Computed values

Within MACE-MPA-0 (machine-learned potential), ScMo2Al4 [I4/mmm, tetragonal] is found to have a volume of 16.8 Å³ per atom.

Sr2Mg2ZnCu3Si4 [Cm, monoclinic] was studied in PBEsol, where its energy of formation equals -0.31 eV per atom.

Within HSE06+D3, an atomically thin sheet of Mo2S3Te [P2/m, monoclinic] (3-layer) is found to have a calculated band gap of 1.23 eV.

Within MACE-MPA-0 (machine-learned potential), V3Fe [P4/mmm, tetragonal] is found to have a volume of 12.7 Å³ per atom.

Zr substituting for Ti (13-fold site) in Ti4In2C [I41/amd] (1 in 16) was studied in PBEsol, where its substitution energy equals -0.12 eV.

An atomically thin sheet of HfSe2 [R-3m, rhombohedral] (4-layer) was studied in HSE12, where its ionization potential equals 6.26 eV.

SrAl4Ga2 [Pmm2] was studied in optB88-vdW (remark: doubtful: it includes the strain energy of another functional's geometry), where its energy of formation equals -0.23 eV per atom.

Experiment gives P (Cmce) a bulk modulus of 30.4 GPa (black, 298 K, isothermal). black P [Cmce] was studied in LDA, where its bulk modulus equals 39 GPa.

Within BEEF-vdW, a neutral H interstitial in LiCaUF8 [I-4] (33-atom cell) is found to have a net spin moment of the cell of 4.003 μB and a largest spin moment on one atom of 1.430 μB.

Within r2SCAN, a neutral native cesium interstitial (Cs(i)) in Cs2HgF6 [Fm-3m, cubic] (36-atom supercell, referenced to the pure elements) is found to have a defect formation energy of -4.77 eV.

CrCuMn2O4F4 [Immm, orthorhombic] was studied in rVV10 (remark: doubtful: the cell isn't fully relaxed), where its net moment equals 0.75 μB per atom.

Within r2SCAN+SOC, a VRu2Ga(1 1 0) slab [Fm-3m, cubic] (8.4 Å thick film) is found to have a work function of 4.67 eV.